Simulation summary

r²SCAN run on Cu5Y6Ca3Si5 (Amm2) finished: average volume per atom = 22.0 Å3/atom
HSE run on CsH (P-6m2) finished: computed E_g^dir = 3.58 eV [measured: CsH (Fm-3m): band gap 4.4 eV (at zero pressure)]